Ga2 Te5 (Cmc2_1) was studied in r2SCAN+rVV10, where its average Bader volume of Ga equals 17.3 Å³ and its average Bader volume of Te equals 38.4 Å³.
Co1 Nb2 Se6 (C2/m) was studied in r2SCAN+rVV10, where its average Bader volume of Co equals 13.2 Å³, its average Bader volume of Nb equals 13.1 Å³ and its average Bader volume of Se equals 26.2 Å³.
Tl2PdBr3F (Amm2) was studied in r2SCAN+rVV10, where its average Bader volume of Tl equals 29.5 Å³, its average Bader volume of Pd equals 21.1 Å³, its average Bader volume of Br equals 33.5 Å³ and its average Bader volume of F equals 13.8 Å³.
Within r2SCAN+U, Ag1 Cl5 Pu1 Tl1 (C2/c) is found to have an average Bader volume of Tl of 33.5 Å³, an average Bader volume of Ag of 24.1 Å³, an average Bader volume of Pu of 20.6 Å³ and an average Bader volume of Cl of 33.4 Å³.
Al3 Mn1 Sc2 (P6_3/mmc) was studied in r2SCAN, where its average Bader volume of Sc equals 12.7 Å³, its average Bader volume of Mn equals 21.6 Å³ and its average Bader volume of Al equals 19.8 Å³.
Within r2SCAN+U, FeSO3 (Pnma) is found to have an average Bader volume of Fe of 10.0 Å³, an average Bader volume of S of 9.5 Å³ and an average Bader volume of O of 12.4 Å³.
Within r2SCAN+rVV10, Br2 In1 Na1 (Fd-3m) is found to have an average Bader volume of Na of 9.9 Å³, an average Bader volume of In of 30.8 Å³ and an average Bader volume of Br of 40.7 Å³.
Within r2SCAN, In2 Mn1 Pd5 (Fmmm) is found to have an average Bader volume of Mn of 11.9 Å³, an average Bader volume of Pd of 17.3 Å³ and an average Bader volume of In of 15.4 Å³.
C12H21N2NaS (P-1) was studied in r2SCAN+rVV10, where its average Bader volume of Na equals 10.0 Å³, its average Bader volume of C equals 9.9 Å³, its average Bader volume of N equals 11.2 Å³, its average Bader volume of H equals 6.7 Å³ and its average Bader volume of S equals 33.7 Å³.
Within r2SCAN+rVV10, Br2 F6 Ru1 (P-1) is found to have an average Bader volume of Ru of 9.3 Å³, an average Bader volume of Br of 26.1 Å³ and an average Bader volume of F of 14.3 Å³.
Within r2SCAN, Ni1 Sn6 Sr2 (P-3m1) is found to have an average Bader volume of Sr of 20.1 Å³, an average Bader volume of Ni of 16.2 Å³ and an average Bader volume of Sn of 30.3 Å³.
Within r2SCAN, Cu2 Mg1 Pt1 Sc4 (R-3m) is found to have an average Bader volume of Sc of 12.3 Å³, an average Bader volume of Mg of 9.0 Å³, an average Bader volume of Pt of 31.5 Å³ and an average Bader volume of Cu of 29.2 Å³.
Ca5 Ge4 (C2/m) was studied in r2SCAN, where its average Bader volume of Ca equals 15.8 Å³ and its average Bader volume of Ge equals 38.1 Å³.
Cu2 Mg8 Ni1 (C2/m) was studied in r2SCAN, where its average Bader volume of Mg equals 8.0 Å³, its average Bader volume of Ni equals 49.1 Å³ and its average Bader volume of Cu equals 43.4 Å³.
Within r2SCAN, Cr3 Mo2 V4 (P-3m1) is found to have an average Bader volume of V of 11.2 Å³, an average Bader volume of Mo of 18.2 Å³ and an average Bader volume of Cr of 13.3 Å³.
Al1 Ca2 Zn1 (P4/mmm) was studied in r2SCAN, where its average Bader volume of Ca equals 15.3 Å³, its average Bader volume of Zn equals 32.4 Å³ and its average Bader volume of Al equals 37.2 Å³.